Calculated properties

Calculations on V2WSi6 (C222) (+2% uniaxial strain along [001]) with HSE06 yield a calculated E_gap of 0.00 eV.
Calculations on VZnGa (P63/mmc) (at 6 GPa) with PBEsol yield a calculated E_gap of 0.00 eV.